Q: What does r²SCAN give for Ar impurity at the Σ9 (221)[1-10] symmetric tilt grain boundary in body-centered cubic Mo (solute at the Mo site with the most free volume, 1 atom per 0.89 nm²) (remark: this method missed its lab check)?
A: The E_seg relative to a substitutional site in bulk Mo (negative if bound) is -2.85 eV.